NbS2Cl2 in C2/m by r2SCAN+D3 → mass per unit volume 3.50 g/cm³, E_compound − E_competing phases -54 meV atom⁻¹; vs observed: density = 3.45 g/cm³ (monoclinic, X-ray density)
NaHfRuH6 in R3 by DFT-r2SCAN → V/N 8.3 Å3/atom
Sc2NbC2 in P3m1 by r2SCAN+rVV10 → magnetic moment 0.00 Bohr magnetons per atom
RbKCoH5 in Pmmm by DFT-r2SCAN → E_f -0.20 eV per atom
NiRhBi6 in Pmc2_1 by r2SCAN+rVV10 → maximum plasma frequency 4.34 eV, ratio of the highest to the intermediate plasma energy ħω_p 1.5
rock-salt LaP in Fm-3m by DFT-PBEsol → magnetic moment 0.00 Bohr magnetons per atom
FeTeSe in Pmn2_1 by DFT-r2SCAN → εs 24.7
Ga(NH3)H3 in Pmn2_1 by HSE06+D3 → E_f -0.17 eV per atom